With r²SCAN with HSE06 band edges, we obtain for ZrNi3/GaN(10-10) (remark: this method failed its lab check) an n-type Schottky barrier of 1.10 eV and a p-type Schottky barrier of 2.05 eV.
Calculations on Pt(111) in contact with CaO(110) with r²SCAN+rVV10 with HSE06 band edges yield an n-type Schottky barrier of 2.82 eV.
Calculations on Pt3In/Ga2AsSb(001) with r²SCAN with HSE06 band edges (remark: this method failed its lab check) yield an n-type Schottky barrier of 0.23 eV and a p-type Schottky barrier of 0.18 eV.
With r²SCAN+rVV10 with HSE06 band edges, we obtain for W(110) in contact with PbWO4(101) an n-type Schottky barrier of 1.73 eV.
With r²SCAN with hybrid band edges, we obtain for a-Ta2O5 on a Si substrate (remark: a learned potential made the glass; this method failed its lab check) a CBO (Ta2O5 − Si) of 0.481 eV and a VBO (Si − Ta2O5) of 4.081 eV. In experiments on the interface of Si with Ta2O5, the conduction band offset is 0.9 eV (Ta2O5's edge is the higher, film, internal photoemission) and the valence band offset is 3.25 eV (Si's edge is the higher, film, XPS).
Calculations on a MoP2(010)/Zn2PN3(100) Schottky contact with r²SCAN+rVV10 with HSE06 band edges (remark: this method failed a lab check: a barrier's change between two metals on one substrate) yield an n-type Schottky barrier of 2.41 eV and a p-type Schottky barrier of 1.80 eV.
With r²SCAN with HSE06 band edges, we obtain for TiSi/Cd2SeTe(110) (remark: this method failed a lab check: a barrier's change between two contacts on one III–V crystal; this method failed a lab check: a barrier's change between two nitrides or other such compounds on Si or Ge) an n-type Schottky barrier of -0.07 eV and a p-type Schottky barrier of 1.16 eV.
Calculations on YRh5/3C-SiC(001) with r²SCAN with HSE06 band edges (remark: this method failed its lab check) yield an n-type Schottky barrier of 0.65 eV and a p-type Schottky barrier of 1.57 eV.
With r²SCAN+rVV10 with HSE06 band edges, we obtain for a Pt2Si(100)/GaSe(0001) [P63/mmc] Schottky contact (remark: this method failed a lab check: a barrier's change between two metals on one substrate) an n-type Schottky barrier of 0.69 eV and a p-type Schottky barrier of 1.11 eV.
Calculations on Cu2Sb/β-Ga2O3(001) with r²SCAN with HSE06 band edges (remark: this method failed its lab check) yield an n-type Schottky barrier of 1.06 eV and a p-type Schottky barrier of 3.12 eV.
With r²SCAN+rVV10 with HSE06 band edges, we obtain for an In(001)/CdTe(100) Schottky contact (remark: this method failed a lab check: a barrier's change between two metals on one substrate) an n-type Schottky barrier of 0.52 eV and a p-type Schottky barrier of 0.77 eV. Experiment gives In on CdTe a Schottky barrier for electrons of 0.69 eV (300 K, n-type; average where reported values spread).
Calculations on Ni3Si/BAs(001) with r²SCAN with HSE06 band edges (remark: this method failed its lab check) yield an n-type Schottky barrier of 1.44 eV and a p-type Schottky barrier of 0.32 eV.
With r²SCAN+rVV10 with HSE06 band edges, we obtain for an YPd3(100)/MgSb2O6(100) Schottky contact (remark: this method failed a lab check: a barrier's change between two metals on one substrate) an n-type Schottky barrier of 0.05 eV and a p-type Schottky barrier of 3.22 eV.
Calculations on a Rh(110)/ZnAs2(100) Schottky contact with r²SCAN+rVV10 with HSE06 band edges (remark: this method failed a lab check: a barrier's change between two metals on one substrate) yield an n-type Schottky barrier of 0.46 eV and a p-type Schottky barrier of 0.42 eV.
Calculations on Nb3Ga2 on ZnO(0001) with r²SCAN with HSE06 band edges (remark: this method failed its lab check) yield an n-type Schottky barrier of -0.41 eV and a p-type Schottky barrier of 2.91 eV.
With r²SCAN with HSE06 band edges, we obtain for ScSi/diamond(110) (remark: this method failed its lab check) an n-type Schottky barrier of 4.26 eV and a p-type Schottky barrier of 1.04 eV.
Calculations on CoSi/Si(001), with segregated Te with r²SCAN with HSE06 band edges (remark: this method failed its lab check) yield an n-type Schottky barrier of 0.26 eV and a p-type Schottky barrier of 0.86 eV.
Calculations on W(110) in contact with MgWO4(010) with r²SCAN+rVV10 with HSE06 band edges yield an n-type Schottky barrier of 0.54 eV.
With r²SCAN with HSE06 band edges, we obtain for PdZn/diamond(111) (remark: this method failed its lab check) an n-type Schottky barrier of 4.10 eV and a p-type Schottky barrier of 1.20 eV.
With r²SCAN with HSE06 band edges, we obtain for TiSb2/Ge(110) (remark: this method failed its lab check) an n-type Schottky barrier of 0.52 eV and a p-type Schottky barrier of 0.13 eV.
Calculations on TiN(001) in contact with Y2Si2O7(111) with r²SCAN+rVV10 with HSE06 band edges yield an n-type Schottky barrier of 1.70 eV.
Calculations on RuB2/AlN(0001) with r²SCAN with HSE06 band edges (remark: this method failed its lab check) yield an n-type Schottky barrier of 2.57 eV and a p-type Schottky barrier of 3.03 eV.
Calculations on a PtIn2(110)/GaSb(110) Schottky contact with r²SCAN+rVV10 with HSE06 band edges (remark: this method failed a lab check: a barrier's change between two metals on one substrate) yield an n-type Schottky barrier of 0.45 eV and a p-type Schottky barrier of 0.17 eV.
Calculations on the single-layer HfS2/Rh(110) interface with r²SCAN+rVV10 with HSE06 band edges (remark: the sheet didn't stay whole; this method failed a lab check: a barrier's change between two contacts, against spectra) yield an n-type Schottky barrier of 0.588 eV and a p-type Schottky barrier of 1.465 eV.